Computed values

* pseudobrookite Sc<sub>2</sub>TiO<sub>5</sub>, temperature: 300: r2SCAN+U phonon thermal conductivity in the c direction at room temperature from the BTE with r2SCAN+U force constants 11.02 W/m·K
* ErVO4 (I41/amd), temperature: 300: r2SCAN+U phonon thermal conductivity in the c direction at room temperature from the BTE with r2SCAN+U force constants 8.84 W/m·K